First-principles data

- PbO2 (lead dioxide) in Pnma, at 300 K: r2SCAN frequency ω at which the normalized cumulative κ_L reaches 50% 55 cm⁻¹, frequency ω at which the normalized cumulative κ_L reaches 90% 295 cm⁻¹